Simulation summary

At the WC level, FHMg4N2 (Imma, #74) (remark: doubtful: it includes the strain energy of another functional's geometry) shows an energy of mixing ΔE_mix (reference states: Mg2NF and Mg2NH, both in space group Fd-3m) of 4.324 meV per atom.